DFT results

r2SCAN+U run on La2FeInO6 in P2_1/c finished: G = 71.3 GPa, Young's modulus = 187 GPa, Poisson's coefficient ν = 0.31, theoretical density = 6.85 g/cm^3, bulk modulus under hydrostatic loading = 167 GPa, universal anisotropy index (5G_V/GR + KV/KR − 6) = 0.11
r2SCAN+rVV10 run on C2H2Cu3I2N3 in P2/c finished: H 1s electron count per atom (filled states) = 0.6, centroid of the occupied H 1s PDOS (E_VBM = 0) = -7.75 eV, I 5p electron count per atom (filled states) = 5.4, centroid of the occupied I 5p PDOS (E_VBM = 0) = -3.41 eV
r2SCAN+rVV10 run on K3ErY2Se6 in C2/m finished: E(VB) − E(VB−1) = 0.00 eV
hybrid DFT (HSE06) run on ZnIn2Se2S2 in P1 finished: calculated Eg = 2.18 eV
r2SCAN+U+rVV10 run on Na3Li3CoBr8 in R-3m finished: conduction-band density-of-states effective mass = 18 m0, effective DOS Nc (T = 300 K) = 1.9e+21 cm^-3, ΔE to next CB (same spin) = 0.40 eV, effective mass (holes) = 2.2 m0, m*_DOS,h = 3.1 m0, Nv at room temperature = 1.4e+20 cm^-3
r2SCAN+U run on AgCuPuO5 in C2/c finished: ΔHf = -1.52 eV atom⁻¹
DFT (r2SCAN) run on HoWO4Cl in C2/m finished: tungsten electric field gradient (Vzz) = 18.3 ×10²¹ V/m², quadrupole asymmetry parameter for tungsten = 0.20, chlorine electric field gradient (Vzz) = 3.94 ×10²¹ V/m², quadrupole asymmetry parameter for chlorine = 0.43, Cl NQCC (absolute value) = 7.79 MHz, max. NQR freq. (Cl) = 4.01 MHz
DFT (r2SCAN) run on Ta4Nb5In in P4/mmm finished: In 5p electron count per atom (filled states) = 2.3, In 5p-band center vs. EF (occupied states) = -2.80 eV